Calculated properties

crystal & symmetry & method & remark & result \\
\hline
NbPd5Ag2 & I4/mmm & r²SCAN & - & shear modulus of elasticity 60.1 GPa; E 160 GPa; Poisson's ratio σ 0.34; density ρ 11.1 g cm⁻³; hydrostatic bulk modulus 163 GPa; AU 0.40 \\
PuIBrF & R3m & r²SCAN+rVV10 & - & Nv at 300 K 3.3e+20 cm^-3; valence-band separation Ev1 − Ev2 within the VBM spin channel 0.18 eV; ΔE to VB top of opposite spin 1.02 eV \\
monoclinic Ti4RuS8 & #12 & r²SCAN & metallic, and in good metals electrons carry most of the heat & Pugh's ratio B/G 1.46; longitudinal wave velocity 6.39 km s⁻¹; sound velocity vT (shear mode) 3.82 km s⁻¹; average elastic wave velocity vm 4.23 km s⁻¹; Debye temperature (ΘD) 485 K; theoretical minimum κL 1.2 W/mK \\
orthorhombic Y2Pt8P & #38 & r²SCAN & - & cell volume per atom 18 Å3/atom \\